First-principles data

Task: estimate the HSE06 on r²SCAN geometries result for a Zn atom (bonded to 4 O; 3.63 Å from the defect) at an O vacancy holding one H (charge -1; as H on metal; the missing O was bonded to 2 In and 2 Zn; nearest metals Zn at 2.1 Å, In at 2.2 Å, In at 2.3 Å, Zn at 2.8 Å and Zn at 3.0 Å) in amorphous In-Zn mixed oxide with a molar In-to-Zn ratio of 1:3 (remark: such values missed their lab check; a learned potential made the glass; it may ionize in a larger cell; metals trap two of the electrons, and in HSE06 such forms are almost never as stable as charge +1).
Answer: quadrupole coupling C_Q of ⁶⁷Zn 22.7 MHz

Q: What does HSE06 on r²SCAN geometries give for a Zn atom (neighbours O at 1.90, 1.91 and 2.00 Å; nearest metal Zn at 3.03 Å; 2.76 Å from the defect) at an O vacancy (charge +2; the missing O was bonded to 3 In and 1 Zn; nearest metals In at 2.3 Å, In at 2.4 Å, In at 2.7 Å, Zn at 2.8 Å and Zn at 3.2 Å) in amorphous In-Zn oxide (In:Zn = 1:5) (remark: such values missed their lab check; a learned potential made the glass)?
A: The quadrupole coupling C_Q of ⁶⁷Zn is 48.5 MHz and the field-gradient asymmetry η is 0.52.

Task: estimate the DFT-r2SCAN result for a Zn atom (bonded to 5 O; 3.41 Å from the defect) at an O vacancy holding two H (charge +2; as one H on metal and a hydroxyl; the missing O was bonded to 1 Ga and 3 Zn; nearest metals Ga at 1.7 Å, Zn at 2.1 Å, Zn at 2.1 Å, Zn at 2.3 Å and Zn at 3.4 Å) in amorphous Ga-Zn mixed oxide with a molar Ga-to-Zn ratio of 1:5 (remark: such values missed their lab check; a learned potential made the glass).
Answer: quadrupole coupling C_Q of ⁶⁷Zn -11.9 MHz and field-gradient asymmetry η 0.77

Task: estimate the DFT-r2SCAN result for a Zn atom (bonded to 3 O and 1 H; to 4 O without the defect; 1.74 Å from the defect) at an O vacancy holding two H (charge 0; as two H on metals; the missing O was bonded to 4 Zn; nearest metals Zn at 1.8 Å, Zn at 2.1 Å, Zn at 2.4 Å, Zn at 2.8 Å and Ga at 3.4 Å) in amorphous In-Ga-Zn-O (In:Ga:Zn = 1:3:6) (remark: such values missed their lab check; a learned potential made the glass).
Answer: quadrupole coupling C_Q of ⁶⁷Zn 24.5 MHz and field-gradient asymmetry η 0.68

Task: estimate the LAK on r²SCAN geometries result for a Zn atom (bonded to 4 O; 2.65 Å from the defect) at interstitial H (charge +1; as a hydroxyl; nearest metals Zn at 2.4 Å, In at 2.5 Å, Zn at 2.7 Å, In at 2.7 Å and Ga at 3.0 Å) in amorphous In-Ga-Zn oxide (In:Ga:Zn = 2:1:3) (remark: such values missed their lab check; a learned potential made the glass; includes a lasting rearrangement of the glass).
Answer: quadrupole coupling C_Q of ⁶⁷Zn 22.7 MHz

Task: estimate the DFT-r2SCAN result for a Zn atom (bonded to 4 O; 3.07 Å from the defect) at interstitial H (charge -1; as a hydroxyl; nearest metals Zn at 2.2 Å, In at 2.5 Å, Zn at 2.5 Å, Zn at 2.6 Å and Zn at 2.7 Å) in amorphous In-Zn oxide (In:Zn = 1:2) (remark: such values missed their lab check; a learned potential made the glass; it may ionize in a larger cell; metals trap two of the electrons, and in HSE06 such forms are almost never as stable as charge +1; includes a lasting rearrangement of the glass).
Answer: quadrupole coupling C_Q of ⁶⁷Zn -16.0 MHz and field-gradient asymmetry η 0.50

Task: estimate the LAK on r²SCAN geometries result for a Zn atom (bonded to 5 O; to 6 O without the defect; 3.01 Å from the defect) at an O vacancy holding two H (charge 0; as two H on metals; the missing O was bonded to 2 Ga and 2 Zn; nearest metals Ga at 2.2 Å, Ga at 2.4 Å, Zn at 2.5 Å, Zn at 2.6 Å and Ga at 3.6 Å) in amorphous Ga-Zn mixed oxide with a molar Ga-to-Zn ratio of 2:1 (remark: such values missed their lab check; a learned potential made the glass).
Answer: quadrupole coupling C_Q of ⁶⁷Zn 21.5 MHz

Q: What does DFT-r2SCAN give for a Zn atom (bonded to 4 O; to 3 O without the defect; 2.56 Å from the defect) at interstitial H (charge +1; as a hydroxyl; nearest metals Zn at 2.6 Å, In at 2.6 Å, Ga at 2.6 Å, In at 2.7 Å and Zn at 2.8 Å) in InGaZnO4 (amorphous) (remark: such values missed their lab check; a learned potential made the glass; includes a lasting rearrangement of the glass)?
A: The quadrupole coupling C_Q of ⁶⁷Zn is 18.8 MHz and the field-gradient asymmetry η is 0.58.

Q: What does HSE06 on r²SCAN geometries give for a Zn atom (bonded to 4 O at 1.95 to 2.07 Å) (the lower in coupling of 2 such) in amorphous In-Zn mixed oxide with a molar In-to-Zn ratio of 1:1 (defect-free, quenched sample 5) (remark: such values missed their lab check; a learned potential made the glass)?
A: The quadrupole coupling C_Q of ⁶⁷Zn is -23.7 MHz.

Q: What does DFT-r2SCAN give for a Zn atom (bonded to 4 O at 1.92 to 2.05 Å) in amorphous In-Ga-Zn-O (In:Ga:Zn = 2:1:2) (defect-free, quenched sample 7) (remark: such values missed their lab check; a learned potential made the glass)?
A: The quadrupole coupling C_Q of ⁶⁷Zn is 23.9 MHz and the field-gradient asymmetry η is 0.28.

Q: What does DFT-r2SCAN give for a Zn atom (bonded to 4 O; 3.32 Å from the defect) at an O vacancy holding two H (charge +2; as one H on metal and a hydroxyl; the missing O was bonded to 2 Ga and 1 Zn; nearest metals Ga at 1.8 Å, Ga at 2.1 Å, Zn at 2.5 Å, Ga at 2.9 Å and Ga at 3.1 Å) in amorphous Ga-Zn mixed oxide with a molar Ga-to-Zn ratio of 5:1 (remark: such values missed their lab check; a learned potential made the glass)?
A: The quadrupole coupling C_Q of ⁶⁷Zn is -24.9 MHz and the field-gradient asymmetry η is 0.29.

Q: What does LAK on r²SCAN geometries give for a Zn atom (bonded to 4 O; 3.32 Å from the defect) at an O vacancy (charge +2; the missing O was bonded to 3 In; nearest metals In at 2.2 Å, In at 2.4 Å, In at 2.7 Å, Ga at 2.8 Å and Zn at 3.3 Å) in amorphous In-Ga-Zn oxide (In:Ga:Zn = 2:3:1) (remark: such values missed their lab check; a learned potential made the glass; the sign means little, as η is near 1)?
A: The quadrupole coupling C_Q of ⁶⁷Zn is 23.6 MHz.